Within r2SCAN+rVV10, CeAcF$_{6}$ in P2$_{1}$/m, monoclinic (remark: the magnetic order is undecided) is found to have a magnetic moment of 0.12 μB/atom.
Within r2SCAN+rVV10, Fe(OH)Br in C2/m, monoclinic is found to have a magnetic moment of 0.00 μB/atom.
KSnAs in P6$_{3}$mc, hexagonal was studied in rev-vdW-DF2, where its magnetic moment equals 0.00 μB/atom.
Cs$_{5}$SbS$_{4}$ in Cm, monoclinic was studied in r2SCAN+rVV10, where its magnetic moment equals 0.00 μB/atom.
Within r²SCAN, tantalum diboride in R$\bar{3}$m, rhombohedral is found to have a magnetic moment of 0.00 μB/atom.
Within r²SCAN, LiMg$_{2}$GaS$_{4}$ in I$\bar{4}$2m, tetragonal is found to have a magnetic moment of 0.00 μB/atom.
Na$_{9}$Ir$_{2}$O$_{9}$ in P$\bar{1}$, triclinic was studied in r²SCAN, where its magnetic moment equals 0.00 μB/atom.
Within r2SCAN+rVV10, KLi2Bi in P63/mmc is found to have a magnetic moment of 0.00 μB/atom.
K$_{2}$NiPdF$_{6}$ in Fm$\bar{3}$m, cubic was studied in GGA-PBE, where its magnetic moment equals 0.00 μB/atom.
ErPt$_{2}$Al in R$\bar{3}$m, rhombohedral was studied in GGA-PBE (remark: 4f moments left out), where its magnetic moment equals 0.00 μB/atom.
Within r²SCAN, Na3Sb5O13 in R3m is found to have a magnetic moment of 0.00 μB/atom.
HgCdSe$_{2}$ in R3m, rhombohedral was studied in r2SCAN+rVV10, where its magnetic moment equals 0.00 μB/atom.
BeSc(SH)$_{3}$S in P1, triclinic was studied in r2SCAN+rVV10, where its magnetic moment equals 0.00 μB/atom.
ZrPdZn in Pnma was studied in r²SCAN, where its magnetic moment equals 0.00 μB/atom.
Sr$_{2}$Mg(BO$_{3}$)$_{2}$ in C2/m, monoclinic was studied in r²SCAN, where its magnetic moment equals 0.00 μB/atom.
Li14Si3O13 in C2 was studied in r²SCAN, where its magnetic moment equals 0.00 μB/atom.
Within GGA-PBE, Si$_{2}$(CN$_{2}$)N$_{2}$ in Aea2, orthorhombic is found to have a magnetic moment of 0.00 μB/atom.
NpTe in Fm-3m was studied in r²SCAN, where its magnetic moment equals 0.00 μB/atom.
Within r²SCAN, LaNiF$_{7}$ in P$\bar{1}$, triclinic is found to have a magnetic moment of 0.00 μB/atom.
Within r2SCAN+rVV10, MgV$_{4}$O$_{6}$ in C2/m, monoclinic is found to have a magnetic moment of 0.00 μB/atom.
Within r²SCAN, LaFeGe$_{3}$ in I4mm, tetragonal is found to have a magnetic moment of 0.24 μB/atom.
W2CCl2 in P-3m1 was studied in r2SCAN+rVV10, where its magnetic moment equals 0.00 μB/atom.
Within r²SCAN, Li$_{4}$BeO$_{3}$ in C222$_{1}$, orthorhombic is found to have a magnetic moment of 0.00 μB/atom.
ZrCo$_{3}$B$_{2}$ in R$\bar{3}$m, rhombohedral was studied in r²SCAN, where its magnetic moment equals 0.00 μB/atom.
Co$_{2}$Ga$_{2}$Se$_{2}$S$_{3}$ in C2, monoclinic was studied in r²SCAN, where its magnetic moment equals 0.00 μB/atom.
Within r²SCAN, Cs$_{2}$Fe$_{2}$O$_{3}$Se in R32, rhombohedral is found to have a magnetic moment of 0.00 μB/atom.
La$_{4}$Mn in P$\bar{3}$m1, trigonal was studied in GGA-PBE, where its magnetic moment equals 0.59 μB/atom.
Within r²SCAN, Eu3Be3AsP2 in P-62m is found to have a magnetic moment of 2.54 μB/atom.
Li$_{2}$Mn$_{3}$O(BO$_{3}$)$_{2}$ in Cc, monoclinic was studied in r²SCAN, where its magnetic moment equals 0.00 μB/atom.
Ba$_{3}$Au$_{4}$Se$_{4}$F$_{2}$ in I$\bar{4}$2m, tetragonal was studied in r2SCAN+rVV10, where its magnetic moment equals 0.00 μB/atom.
Within r²SCAN, BaAl$_{2}$ThO$_{6}$ in P4/mmm, tetragonal is found to have a magnetic moment of 0.00 μB/atom.
BaTi$_{2}$Sb$_{2}$ in I4/mmm, tetragonal was studied in GGA-PBE, where its magnetic moment equals 0.00 μB/atom.